{"compound": "W2IrPt", "space_group": "No. 65", "method": "r2SCAN", "enthalpy of formation [eV atom⁻¹]": -0.23}
{"compound": "TlHPbF6", "space_group": "No. 1", "method": "LDA", "remark": "doubtful: it includes the strain energy of another functional's geometry", "enthalpy of formation [eV atom⁻¹]": -1.99}
{"compound": "InAl3N2P2", "space_group": "Cm", "method": "r2SCAN", "enthalpy of formation [eV atom⁻¹]": -0.58}
{"compound": "Sc3VO4Br4", "space_group": "No. 42", "method": "rVV10", "enthalpy of formation [eV atom⁻¹]": -2.72}
{"compound": "AuInS2", "space_group": "P-4m2", "method": "PBEsol", "enthalpy of formation [eV atom⁻¹]": -0.28}
{"compound": "Ta2ZrMoP4", "space_group": "No. 156", "method": "PBEsol", "enthalpy of formation [eV atom⁻¹]": -1.02}
{"compound": "InB3P4", "space_group": "No. 8", "method": "LDA", "remark": "doubtful: it includes the strain energy of another functional's geometry", "enthalpy of formation [eV atom⁻¹]": -0.06}
{"compound": "CsGaTe2", "space_group": "No. 5", "method": "PET-OMAD-S (machine-learned potential)", "enthalpy of formation [eV atom⁻¹]": -0.67}
{"compound": "ordered PbS0.2Se0.2Te0.6", "space_group": "No. 160", "method": "r2SCAN", "enthalpy of formation [eV atom⁻¹]": -0.38}
{"compound": "V2Sn", "space_group": "I4/mmm", "method": "PBEsol", "enthalpy of formation [eV atom⁻¹]": -0.13}
{"compound": "lanthanum tungsten nitride", "space_group": "No. 6", "method": "rev-vdW-DF2", "enthalpy of formation [eV atom⁻¹]": -1.28}
{"compound": "CsZn4Bi3", "space_group": "No. 123", "method": "PET-MAD-S 1.6 (machine-learned potential)", "enthalpy of formation [eV atom⁻¹]": -0.13}
{"compound": "CsAgH3", "space_group": "No. 139", "method": "HSE06", "enthalpy of formation [eV atom⁻¹]": 0.02}
{"compound": "Mg5ZnTe6", "space_group": "No. 157", "method": "PET-OMat-S+D3(BJ) (machine-learned potential)", "enthalpy of formation [eV atom⁻¹]": -0.73}
{"compound": "Lu2N", "space_group": "I41/amd", "method": "PET-OMat-S (machine-learned potential)", "enthalpy of formation [eV atom⁻¹]": -1.17}
{"compound": "VMoSiGe", "space_group": "No. 25", "method": "LDA", "enthalpy of formation [eV atom⁻¹]": -0.23}
{"compound": "Zr3TiSe8", "space_group": "Cm", "method": "MACE-MPA-0 (machine-learned potential)", "enthalpy of formation [eV atom⁻¹]": -1.18}
{"compound": "La3CuO6", "space_group": "No. 10", "method": "AM05", "enthalpy of formation [eV atom⁻¹]": -2.73}
{"compound": "tetragonal Mn3Ga", "method": "PBEsol", "enthalpy of formation [eV atom⁻¹]": -0.09}
{"compound": "ordered In0.6Al0.4As0.8Sb0.2", "space_group": "No. 44", "method": "r2SCAN+D3(BJ)", "enthalpy of formation [eV atom⁻¹]": -0.38}
{"compound": "Ti5Cu", "space_group": "No. 65", "method": "r2SCAN", "enthalpy of formation [eV atom⁻¹]": 0.03}
{"compound": "In2SSe2", "space_group": "Cc", "method": "WC", "remark": "doubtful: it includes the strain energy of another functional's geometry", "enthalpy of formation [eV atom⁻¹]": -0.49}
{"compound": "Pb2ZnSeTe2", "space_group": "No. 119", "method": "r2SCAN", "enthalpy of formation [eV atom⁻¹]": -0.37}
{"compound": "Mo2NiAl3", "space_group": "No. 166", "method": "HSE06", "enthalpy of formation [eV atom⁻¹]": -0.37}
{"compound": "pyrochlore lanthanum hafnate", "method": "r2SCAN+D3(BJ)", "enthalpy of formation [eV atom⁻¹]": -3.88}
{"compound": "CaBi2S4", "space_group": "No. 63", "method": "r2SCAN", "enthalpy of formation [eV atom⁻¹]": -0.98}
{"compound": "CaRh2GeP", "space_group": "No. 107", "method": "HSE06", "enthalpy of formation [eV atom⁻¹]": -1.07}
{"compound": "TiAuAl", "space_group": "No. 187", "method": "r2SCAN", "enthalpy of formation [eV atom⁻¹]": -0.50}
{"compound": "Zr2Te", "space_group": "No. 164", "method": "LDA", "enthalpy of formation [eV atom⁻¹]": -0.50}
{"compound": "LaPdGeC", "space_group": "No. 129", "method": "rev-vdW-DF2", "enthalpy of formation [eV atom⁻¹]": -0.42}
{"compound": "Zn4Cu2Ga", "space_group": "No. 139", "method": "LDA", "remark": "doubtful: it includes the strain energy of another functional's geometry", "enthalpy of formation [eV atom⁻¹]": 0.06}
{"compound": "Nb3P2", "space_group": "No. 127", "method": "RPA@r2SCAN", "remark": "doubtful: it includes the strain energy of another functional's geometry", "enthalpy of formation [eV atom⁻¹]": -0.81}